According to transition-state theory on r2SCAN+rVV10, the reaction O-H* + InCp → O-In* + CpH (InCp = (cyclopentadienyl)indium) at a full inhibitor layer of (dimethylamino)trimethylsilane (bound by SiMe3(NMe2) + H* → SiC3H9* + C2H7N; 2.8 per nm²) on amorphous SiO2 with 4.1 OH per nm² (1.45 nm² cell, gas at 10 Pa) (remark: not checked against measurements; one patch of a glass that a learned potential made; the slab has a lower form; with estimated vibrations) has a log10 of the net rate per site in s⁻¹ at 150 °C, ignoring competing reactions of -11.6, a log10 of the net rate per site in s⁻¹ at 250 °C, ignoring competing reactions of -9.2 and a log10 of the net rate per site in s⁻¹ at 350 °C, ignoring competing reactions of -7.5.
According to transition-state theory on r2SCAN+rVV10, the reaction RuO4 → RuO3* + O* at a full inhibitor layer of benzenethiol (bound by PhSH → C6H5S* + ½ H2; 5.4 per nm²) on bare Cu(111) surface (lateral cell area 1.48 nm², under 10 Pa of gas) (remark: not checked against measurements; from a constrained structure, not a true saddle; the adsorbed precursor is ionized, so this holds only at about one per cell; the final products' energy is unknown; the top may be a constrained point on the way into the layer; with estimated vibrations) has a log10 of the net rate per site in s⁻¹ at 150 °C, ignoring competing reactions of -31.9, a log10 of the net rate per site in s⁻¹ at 250 °C, ignoring competing reactions of -25.7 and a log10 of the net rate per site in s⁻¹ at 350 °C, ignoring competing reactions of -21.4.
At the transition-state theory on rev-vdW-DF2//r2SCAN+rVV10 level, the reaction HfCp(NMe2)3 → Hf(C5H5)(NMe2)2* + NMe2* (HfCp(NMe2)3 = (cyclopentadienyl)tris(dimethylamido)hafnium) on bare W(110) surface (lateral cell area 1.13 nm², under 10 Pa of gas) (remark: this method missed its lab check on sticking probabilities; crowded by its periodic images; the adsorbed molecule has a nearly broken bond; the product can fall back, so it assumes a further step that takes 1 s; with estimated vibrations) shows a log10 of the net rate per site in s⁻¹ at 150 °C, ignoring competing reactions of -3.2, a log10 of the net rate per site in s⁻¹ at 250 °C, ignoring competing reactions of -1.2, a log10 of the net rate per site in s⁻¹ at 350 °C, ignoring competing reactions of -1.3 and a log10 of the net rate per site in s⁻¹ at 450 °C, ignoring competing reactions of -1.4.
According to transition-state theory on r2SCAN+rVV10, the reaction MoO2Cl2 → MoO2Cl* + Cl* at a full inhibitor layer of pivalic acid (bound by tBuCOOH → C5H9O2* + ½ H2; 3.9 per nm²) on bare TiN(100) (1.78 nm² cell, gas at 10 Pa) (remark: not checked against measurements; a product has no bond to the surface, and might desorb; its electronic state is in doubt; the adsorbed precursor is ionized, so this holds only at about one per cell; the product can fall back, so it assumes a further step that takes 1 s; the reference layer relaxed to a lower form; with estimated vibrations) has a log10 of the net rate per site in s⁻¹ at 250 °C, ignoring competing reactions of -20.6, a log10 of the net rate per site in s⁻¹ at 400 °C, ignoring competing reactions of -19.2 and a log10 of the net rate per site in s⁻¹ at 550 °C, ignoring competing reactions of -18.3.
At the transition-state theory on HSE06-D3(BJ)//r2SCAN+rVV10 level, the reaction Ru(tmm)(CO)3 → Ru(tmm)(CO)2* + CO (Ru(tmm)(CO)3 = tricarbonyl(trimethylenemethane)ruthenium) at a full inhibitor layer of butylphosphonic acid (bound by BuPO3H2 + OH* → PC4H10O3* + H2O; 3.3 per nm²) on OH-terminated amorphous HfO2 (6.7 OH nm⁻²) (lateral cell area 1.19 nm², under 10 Pa of gas) (remark: not checked against measurements; a higher saddle may lie on the way; an unconfirmed saddle; an upper limit; assumes that the by-product leaves freely; one patch of a glass that a learned potential made; the final products' energy is unknown; with estimated vibrations) shows a log10 of the net rate per site in s⁻¹ at 150 °C, ignoring competing reactions of -34.4, a log10 of the net rate per site in s⁻¹ at 250 °C, ignoring competing reactions of -27.9 and a log10 of the net rate per site in s⁻¹ at 350 °C, ignoring competing reactions of -23.5.
At the transition-state theory on rev-vdW-DF2//r2SCAN+rVV10 level, the reaction [C2H5O]* + Ru(chd)(CO)3 → [C2H5O]Ru(chd)(CO)2* + CO (Ru(chd)(CO)3 = tricarbonyl(1,3-cyclohexadiene)ruthenium) at a full inhibitor layer of ethanol (bound by EtOH → C2H5O* + ½ H2; 5.7 per nm²) on bare Ru(0001) surface (lateral cell area 1.57 nm², under 10 Pa of gas) (remark: not checked against measurements; a spectator ligand has slipped on or left its metal; from a constrained structure, not a true saddle; the top may be a constrained point on the way into the layer; with estimated vibrations) shows a log10 of the net rate per site in s⁻¹ at 150 °C, ignoring competing reactions of -29.9, a log10 of the net rate per site in s⁻¹ at 250 °C, ignoring competing reactions of -24.9 and a log10 of the net rate per site in s⁻¹ at 350 °C, ignoring competing reactions of -21.4.
According to transition-state theory on optB88-vdW//r2SCAN+rVV10, the reaction N-H* + HfCp2Cl2 → N-Hf(C5H5)2Cl* + HCl (HfCp2Cl2 = dichlorobis(cyclopentadienyl)hafnium) at a full inhibitor layer of acetic acid (bound by AcOH + NH2* → C2H3O2* + NH3; 4.3 per nm²), less one molecule per cell, on a-Si3N4 with 4.3 NH2/nm² and 4.3 NH/nm² (lateral cell area 1.16 nm², under 10 Pa of gas) (remark: not checked against measurements; a spectator ligand has slipped on or left its metal; its edge-sharing tetrahedra may be unusually reactive; one patch of a glass that a learned potential made; the slab has a lower form; with estimated vibrations) has a log10 of the net rate per site in s⁻¹ at 150 °C, ignoring competing reactions of -24.3, a log10 of the net rate per site in s⁻¹ at 250 °C, ignoring competing reactions of -19.9 and a log10 of the net rate per site in s⁻¹ at 350 °C, ignoring competing reactions of -17.1.
At the transition-state theory on HSE06-D3(BJ)//r2SCAN+rVV10 level, the reaction O-H* + HBpin → O-B(pin)* + H2 (HBpin = pinacolborane) on OH-terminated amorphous Al2O3 (7.2 OH nm⁻²) (lateral cell area 1.11 nm², under 10 Pa of gas) (remark: r2SCAN+rVV10 missed its lab check on sticking probabilities; a higher saddle may lie on the way; includes a surface proton's move; one patch of a glass that a learned potential made; other bonds change too; the slab has a lower form) shows a log10 of the net rate per site in s⁻¹ at 150 °C, ignoring competing reactions of 3.2, a log10 of the net rate per site in s⁻¹ at 250 °C, ignoring competing reactions of 3.5, a log10 of the net rate per site in s⁻¹ at 350 °C, ignoring competing reactions of 2.7 and a log10 of the net rate per site in s⁻¹ at 450 °C, ignoring competing reactions of 2.1.